Calculated properties

La2RuGa6 [Fm-3m] by r2SCAN → V_zz at the La nucleus 0.00 ×10²¹ V/m², V_zz at the Ru nucleus 0.00 ×10²¹ V/m², V_zz at the Ga nucleus -2.31 ×10²¹ V/m², Ga-site field-gradient asymmetry parameter 0.00, magnitude of C_Q(Ga) 9.56 MHz, highest-frequency Ga NQR line 4.78 MHz